Calculated properties

We ran HISS on sodium in an interstitial position (Na(i)) in α-quartz SiO2 (P3221, #154) (spin-polarized, total moment 1 μB at charge state 0 and 0 μB at charge state -1, not the lowest-energy structure but a metastable one at charge state -1) (remark: one charge is never the lowest (negative U); one vibration describes it poorly; such values missed their lab check) and found that its Huang–Rhys factor for lattice relaxation after the charge-state change -1 → 0, evaluated in charge state 0 is 100, its ħΩ (charge 0, 0/-1 configuration coordinate) is 35 meV, its Huang–Rhys factor for lattice relaxation after the charge-state change 0 → -1, evaluated in charge state -1 is 38, its ħΩ (charge -1, 0/-1 configuration coordinate) is 50 meV and its free-to-bound emission linewidth at 0 K (hole capture in charge state -1) is 0.63 eV.